Calculated properties

r²SCAN+rVV10 gives CoTe2 (C2/m) a magnetic moment per atom of 0.0 μB per atom.